Computed values

| Crystal | System | Method | Remark | Result |
|---|---|---|---|---|
| bare (110) face of tungsten | reaction Mo(NtBu)2(NMe2)2 → Mo(NtBu)2(NMe2)* + NMe2* (Mo(NtBu)2(NMe2)2 = bis(tert-butylimido)bis(dimethylamido)molybdenum) at a full inhibitor layer of aniline (bound by aniline → C6H6N* + ½ H2; 2.7 per nm²), less one molecule per cell,, lateral cell area 1.48 nm², under 10 Pa of gas | transition-state theory on rev-vdW-DF2//r2SCAN+rVV10 | not checked against measurements; an unconfirmed saddle; the product can fall back, so it assumes a further step that takes 1 s; with estimated vibrations | log10 of the net rate per site in s⁻¹ at 150 °C, for this reaction in the absence of competing ones -7.4; log10 of the net rate per site in s⁻¹ at 250 °C, for this reaction in the absence of competing ones -8.6; log10 of the net rate per site in s⁻¹ at 350 °C, for this reaction in the absence of competing ones -10.3 |
| (101) surface of α-cristobalite SiO2 with 4.9 single Si-OH groups per nm² | reaction O-H* + Ru(tmm)(CO)3 → O-Ru(CO)3(tmm·H)* (Ru(tmm)(CO)3 = tricarbonyl(trimethylenemethane)ruthenium) at a full inhibitor layer of (dimethylamino)trimethylsilane (bound by SiMe3(NMe2) + H* → SiC3H9* + C2H7N; 2.5 per nm²), lateral cell area 1.63 nm², under 10 Pa of gas | transition-state theory on ωB97M-V//r2SCAN+rVV10 | not checked against measurements; from a constrained structure, not a true saddle; the product can fall back, so it assumes a further step that takes 1 s; with estimated vibrations | log10 of the net rate per site in s⁻¹ at 150 °C, for this reaction in the absence of competing ones -23.0; log10 of the net rate per site in s⁻¹ at 250 °C, for this reaction in the absence of competing ones -21.2; log10 of the net rate per site in s⁻¹ at 350 °C, for this reaction in the absence of competing ones -20.0 |
| amorphous HfO2 with 6.7 OH per nm² | reaction [CHO2]* + HfCl4 → Cl* + [CHO2]HfCl3* at a full inhibitor layer of HCOOH (bound by HCOOH + OH* → CHO2* + H2O; 6.7 per nm²), 1.19 nm² cell, gas at 10 Pa | transition-state theory on HSE06-D3(BJ)//r2SCAN+rVV10 | not checked against measurements; from a constrained structure, not a true saddle; in the adsorbed product the ligand only bridges to the surface; no saddle was found; one patch of a glass that a learned potential made; the product can fall back, so it assumes a further step that takes 1 s; with estimated vibrations | log10 of the net rate per site in s⁻¹ at 150 °C, for this reaction in the absence of competing ones -1.1; log10 of the net rate per site in s⁻¹ at 250 °C, for this reaction in the absence of competing ones -3.1; log10 of the net rate per site in s⁻¹ at 350 °C, for this reaction in the absence of competing ones -4.8 |
| bare (111) face of copper | reaction AlEt3 → AlEt2* + Et* (AlEt3 = triethylaluminium) at a full inhibitor layer of butanethiol (bound by BuSH → C4H9S* + ½ H2; 6.1 per nm²), lateral cell area 1.48 nm², under 10 Pa of gas | transition-state theory on r2SCAN+rVV10 | not checked against measurements; a higher saddle may lie on the way; a surface atom is drawn up, over an unknown barrier; an inhibitor lifts off the surface, over an unknown barrier; from a constrained structure, not a true saddle; includes a rearrangement of the surface; the inhibitors move aside, over an unknown barrier; the product can fall back, so it assumes a further step that takes 1 s; the top may be a constrained point on the way into the layer; with estimated vibrations | log10 of the net rate per site in s⁻¹ at 150 °C, for this reaction in the absence of competing ones -36.4; log10 of the net rate per site in s⁻¹ at 250 °C, for this reaction in the absence of competing ones -32.0; log10 of the net rate per site in s⁻¹ at 350 °C, for this reaction in the absence of competing ones -29.0 |
| clean TiN (100) facet | reaction [C8H17O3P]H* + MoCl5 → [C8H17O3P]MoCl4* + HCl at a full inhibitor layer of octylphosphonic acid (bound by OctPO3H2 → PC8H18O3* + ½ H2; 5.0 per nm²), lateral cell area 1.78 nm², under 10 Pa of gas | transition-state theory on optB88-vdW//r2SCAN+rVV10 | not checked against measurements; a higher saddle may lie on the way; the adsorbed precursor is ionized, so this holds only at about one per cell; with estimated vibrations | log10 of the net rate per site in s⁻¹ at 250 °C, for this reaction in the absence of competing ones -8.1; log10 of the net rate per site in s⁻¹ at 400 °C, for this reaction in the absence of competing ones -6.8; log10 of the net rate per site in s⁻¹ at 550 °C, for this reaction in the absence of competing ones -6.0 |
| amorphous WO3 with 4.1 OH per nm² (a model of tungsten's native oxide), carrying the product of O-H* + Ru(EtCp)(dmpd) → O-Ru(EtCp)* + Hdmpd | reaction Ru(EtCp)* + H2 → RuH* + EtCpH, lateral cell area 1.46 nm², under 10 Pa of gas | transition-state theory on optB88-vdW//r2SCAN+rVV10 | not checked against measurements; a lower path may exist; a structure isn't fully relaxed; one patch of a glass that a learned potential made; the precursor's own reaction is doubtful; the product can fall back, so it assumes a further step that takes 1 s; with estimated vibrations | log10 of the net rate per site in s⁻¹ at 150 °C, for this reaction in the absence of competing ones -13.0; log10 of the net rate per site in s⁻¹ at 250 °C, for this reaction in the absence of competing ones -12.7; log10 of the net rate per site in s⁻¹ at 350 °C, for this reaction in the absence of competing ones -12.5; log10 of the net rate per site in s⁻¹ at 450 °C, for this reaction in the absence of competing ones -12.4 |
| hexagonal-phase La2O3(0001) hydroxylated to 10.0 OH groups/nm² | reaction Ru(dmbd)(CO)3 → Ru(dmbd)(CO)2* + CO (Ru(dmbd)(CO)3 = tricarbonyl(2,3-dimethylbutadiene)ruthenium), lateral cell area 1.20 nm², under 10 Pa of gas | transition-state theory on ωB97M-V//r2SCAN+rVV10 | r2SCAN+rVV10 missed its lab check on sticking probabilities; a lower path may exist; the slab has a lower form; the surface has many forms, and lower ones may exist | log10 of the net rate per site in s⁻¹ at 150 °C, for this reaction in the absence of competing ones -10.8; log10 of the net rate per site in s⁻¹ at 250 °C, for this reaction in the absence of competing ones -9.0; log10 of the net rate per site in s⁻¹ at 350 °C, for this reaction in the absence of competing ones -7.8; log10 of the net rate per site in s⁻¹ at 450 °C, for this reaction in the absence of competing ones -6.9 |
| a-InGaZnO4 with an OH site density of 6.9 sites/nm² | reaction HfCp(NMe2)3 → Hf(C5H5)(NMe2)2* + NMe2* (with further changes of bonds; HfCp(NMe2)3 = (cyclopentadienyl)tris(dimethylamido)hafnium), lateral cell area 1.16 nm², under 10 Pa of gas | transition-state theory on optB88-vdW//r2SCAN+rVV10 | r2SCAN+rVV10 missed its lab check on sticking probabilities; a lower path may exist; crowded by its periodic images; one patch of a glass that a learned potential made; other bonds change too; the product can fall back, so it assumes a further step that takes 1 s; the slab has a lower form; with estimated vibrations | log10 of the net rate per site in s⁻¹ at 150 °C, for this reaction in the absence of competing ones -9.8; log10 of the net rate per site in s⁻¹ at 250 °C, for this reaction in the absence of competing ones -7.8; log10 of the net rate per site in s⁻¹ at 350 °C, for this reaction in the absence of competing ones -6.6; log10 of the net rate per site in s⁻¹ at 450 °C, for this reaction in the absence of competing ones -7.3 |
| wurtzite CoO(0001) with 5.7 bridging OH per nm² (a model of native cobalt oxide) | reaction OH* + EtOH → OEt* + H2O (EtOH = ethanol), lateral cell area 1.40 nm², under 10 Pa of gas | transition-state theory on rev-vdW-DF2//r2SCAN+rVV10 | this method missed its lab check on sticking probabilities; an upper limit; includes a rearrangement of the surface; no saddle was found; this method nearly closes the oxide's gap | log10 of the net rate per site in s⁻¹ at 150 °C, for this reaction in the absence of competing ones 4.6; log10 of the net rate per site in s⁻¹ at 250 °C, for this reaction in the absence of competing ones 4.5; log10 of the net rate per site in s⁻¹ at 350 °C, for this reaction in the absence of competing ones 4.5; log10 of the net rate per site in s⁻¹ at 450 °C, for this reaction in the absence of competing ones 4.4 |
| bare (0001) face of ruthenium | reaction [C4H9S]* + SiH2(NEt2)2 → NEt2* + [C4H9S]SiH2(NEt2) (SiH2(NEt2)2 = bis(diethylamino)silane) at a full inhibitor layer of butanethiol (bound by BuSH → C4H9S* + ½ H2; 5.7 per nm²), lateral cell area 1.57 nm², under 10 Pa of gas | transition-state theory on r2SCAN+rVV10 | not checked against measurements; from a constrained structure, not a true saddle; the final products' energy is unknown; with estimated vibrations | log10 of the net rate per site in s⁻¹ at 150 °C, for this reaction in the absence of competing ones -82.0; log10 of the net rate per site in s⁻¹ at 250 °C, for this reaction in the absence of competing ones -67.0; log10 of the net rate per site in s⁻¹ at 350 °C, for this reaction in the absence of competing ones -56.8 |
| bare Mo(110) | reaction [C4H7O]* + Ru(tmm)(CO)3 → [C4H7O]Ru(tmm)(CO)2* + CO (Ru(tmm)(CO)3 = tricarbonyl(trimethylenemethane)ruthenium) at a full inhibitor layer of butanal (bound by butanal → C4H7O* + ½ H2; 5.9 per nm²), less one molecule per cell,, 1.54 nm² cell, gas at 10 Pa | transition-state theory on optB88-vdW//r2SCAN+rVV10 | not checked against measurements; from a constrained structure, not a true saddle; the final products' energy is unknown; with estimated vibrations | log10 of the net rate per site in s⁻¹ at 150 °C, for this reaction in the absence of competing ones -27.9; log10 of the net rate per site in s⁻¹ at 250 °C, for this reaction in the absence of competing ones -23.1 |
| clean NiSi(010) (Pnma setting, b the shortest axis) | reaction Ru(EtCp)2 → Ru(EtCp)* + EtCp* (Ru(EtCp)2 = bis(ethylcyclopentadienyl)ruthenium) at a full inhibitor layer of butanethiol (bound by BuSH → C4H9S* + H*; 4.4 per nm²), less one molecule per cell,, lateral cell area 1.13 nm², under 10 Pa of gas | transition-state theory on rev-vdW-DF2//r2SCAN+rVV10 | not checked against measurements; from a constrained structure, not a true saddle; the final products' energy is unknown; the reference layer relaxed to a lower form; the slab has a lower form; with estimated vibrations | log10 of the net rate per site in s⁻¹ at 150 °C, for this reaction in the absence of competing ones -47.4; log10 of the net rate per site in s⁻¹ at 250 °C, for this reaction in the absence of competing ones -38.6; log10 of the net rate per site in s⁻¹ at 350 °C, for this reaction in the absence of competing ones -32.6 |